Computed values

formula	symmetry	theory	remark	onset of direct absorption at 1 per μm [eV]	theoretical onset above band gap [eV]	onset of direct absorption at 10 per μm [eV]	direct absorption at 589 nm [per μm]	efficiency of an ideal solar cell 0.5 μm thick by direct absorption [%]
CdCu2BaF8	I422	r²SCAN shifted to the HSE06 gap	-	5.47	0.05	5.54	0.00	0.0
La2Zr2O7 (lanthanum zirconate)	Cmc21	r²SCAN shifted to the HSE06 gap	-	5.52	0.18	5.99	0.00	0.0
MgGeSiO5	C2/c	r²SCAN shifted to the HSE06 gap	-	6.26	0.63	7.43	0.00	0.0
K3AsF6	P21/c	r²SCAN shifted to the HSE06 gap	-	6.05	0.00	6.12	0.00	0.0
MnTlBr2Cl	P4/mmm	r²SCAN+U+rVV10 shifted to the HSE06 gap	-	4.69	0.43	5.03	0.00	0.0
Li2CsI3	P-4m2	r²SCAN+rVV10 shifted to the HSE06 gap	-	5.23	0.08	5.89	0.00	0.0
Cs2AgNdI6	P-3m1	r²SCAN+rVV10 shifted to the HSE06 gap	4f levels left out	3.32	0.06	3.57	0.00	2.1
C12H12B2N4	P21/c	r²SCAN+rVV10 shifted to the HSE06 gap	-	4.13	0.13	4.13	0.00	0.0
NpNa5O6	C2/m	r²SCAN shifted to the HSE06 gap + SOC	-	3.00	0.01	3.67	0.00	3.6
CsTi3O(PO4)(P2O7)2	Cm	r²SCAN shifted to the HSE06 gap	-	4.78	0.14	4.87	0.00	0.0
KMgCoH6	P312	r²SCAN shifted to the HSE06 gap	-	4.63	0.36	5.97	0.00	0.0
InPS4	P-1	r²SCAN+rVV10 shifted to the HSE06 gap	-	3.03	0.19	3.47	0.00	3.9
MoCa2F8	C2/m	r²SCAN+U shifted to the HSE06 gap	-	4.60	1.46	5.98	0.00	0.1
BaMnFeF7	Cc	r²SCAN+U shifted to the HSE06 gap	-	3.07	0.00	3.17	0.00	2.1
TiNbO5H	Pnma	r²SCAN+rVV10 shifted to the HSE06 gap	-	4.86	0.23	4.97	0.00	0.0
Ba2(H2PO3)2(C2O4)	C2/c	r²SCAN+rVV10 shifted to the HSE06 gap	-	5.68	0.26	6.70	0.00	0.0